{"formula": "TaMn4Zn", "sg": "F-43m", "xc": "r2SCAN", "Ta-site V_zz [×10²¹ V/m²]": -5.27, "η_Q(Ta)": 0.00, "Ta quadrupolar coupling constant C_Q (absolute value) [MHz]": 404, "Ta NQR frequency ν_NQR (highest line) [MHz]": 86.5, "Mn-site V_zz [×10²¹ V/m²]": -3.67, "η_Q(Mn)": 0.66}
{"formula": "CaI6RbU", "sg": "P-31c", "xc": "r²SCAN+U", "Rb-site V_zz [×10²¹ V/m²]": -0.48, "η_Q(Rb)": 0.00, "Rb quadrupolar coupling constant C_Q (absolute value) [MHz]": 1.55, "Rb NQR frequency ν_NQR (highest line) [MHz]": 0.773, "Ca-site V_zz [×10²¹ V/m²]": -0.151, "η_Q(Ca)": 0.00}
{"formula": "C10H14Cd2Cl4CuN4O8", "sg": "P-1", "xc": "r²SCAN+rVV10", "Cu-site V_zz [×10²¹ V/m²]": -15.5, "η_Q(Cu)": 0.17, "Cu quadrupolar coupling constant C_Q (absolute value) [MHz]": 82.6, "Cu NQR frequency ν_NQR (highest line) [MHz]": 41.5, "Cd-site V_zz [×10²¹ V/m²]": 3.48, "η_Q(Cd)": 0.15}
{"formula": "MnSe6Sn5", "sg": "C2/m", "xc": "r²SCAN+rVV10", "Mn-site V_zz [×10²¹ V/m²]": 2.12, "η_Q(Mn)": 0.01, "Mn quadrupolar coupling constant C_Q (absolute value) [MHz]": 16.9, "Mn NQR frequency ν_NQR (highest line) [MHz]": 5.08}